free-standing HfO2 slab (parent phase: monoclinic P21/c, orientation: (100), cation layers: 6), 2 HCl adsorbed on each surface per 27 Å² cell by r2SCAN+rVV10 (remark: not checked against measurements; sensitive to the arrangement of H) → absolute vacuum-level difference between the two surfaces 0.00 eV, ionization energy shift with respect to the bare film (referenced to the bulk band edge, average of both faces) 0.68 eV
free-standing ZrO2 slab (parent phase: monoclinic P21/c, orientation: (011), cation layers: 8), 3 HF adsorbed on each surface per 38 Å² cell by r2SCAN on r2SCAN+rVV10 geometries (remark: not checked against measurements; sensitive to the arrangement of H) → absolute vacuum-level difference between the two surfaces 0.00 eV
slab model of the tetragonal Hf0.5Zr0.5O2 (001) surface (P42/nmc, free-standing, 6 cation layers), indices defined for lattice constants 3.6, 3.6, 5.2 Å, hafnium and zirconium occupying alternate planes, double-sided adsorption with 1 HCl per side in a 26 Å² cell by HSE06 on r2SCAN+rVV10 geometries (remark: not checked against measurements; the film left that phase as it relaxed, and what it became depends on the search; sensitive to the arrangement of H) → absolute vacuum-level difference between the two surfaces 0.00 eV
freestanding rutile-type TiO2 (P42/mnm) nanosheet with (110) faces and a thickness of 4 cation layers, 1 adsorbed H2O per face in a 2×1 cell (38 Å²) by PBEsol on r2SCAN+rVV10 geometries (remark: not checked against measurements; sensitive to the arrangement of H) → absolute vacuum-level difference between the two surfaces 0.01 eV